Computed values

crystal, symmetry, case, method, remark, result, experiment
CaBe2CS, P3m1, -, PBEsol+D3(BJ), doubtful; without LO-TO splitting, top zone-centre optical mode 852 1/cm, -
HfReS2Se2, P-6m2, with the lattice vectors of MoReS2Se2, LDA, -, N(E) within ~0.2 eV of E_F 0.746 states/eV per atom; maximum spin magnetic moment on a single atom 0.000 μB, -
MoSSe, -, sheet, r2SCAN, -, theoretical bandgap 1.6 eV, -
BeO, F-43m, -, PBEsol, -, crystallographic density D_x 3.019 g/cm³; average nearest-neighbor distance ⟨d_NN⟩ 1.647 angstrom; lattice constant a 3.803 angstrom; minimum distance from Be to any other atom 1.647 angstrom, "BeO (wurtzite, P63mc): density 3.01 g/cm³ (X-ray density)"
ZrTi3O8, C222, "[001] axis strained by +2%, remaining dimensions unchanged", GFN1-xTB (tight binding), -, theoretical bandgap 1.7 eV, -
Ce2SnSiO8, I-4m2, "biaxially strained by +2% in the (110) plane, cell otherwise fixed", PBE0, -, theoretical direct band gap 3.408 eV, -
W3Mn3B4, Amm2, -, LAK, -, magnetic moment 0.7 μ_B/atom, -
AlIn4GaTe3Se3, -, "sheet, -0.75% biaxial strain in its plane", r2SCAN, doubtful, E_vac − E_VBM 5.7 eV, -
Li3In, Pm-3m, -, PBE, -, volume 19 Å^3/atom, -
CoAuCu2Sn4, P3m1, -1% uniaxial strain along [11-20], PBEsol, -, theoretical bandgap 0.0 eV, -
Pb2SnTiO6, I4/m, "(100) biaxial strain, ε = -1%", PBE, -, volume 13 Å^3/atom, -
NbPtSe2Te2, P2/m, -, PBE+D3(BJ), -, volume 24 Å^3/atom, -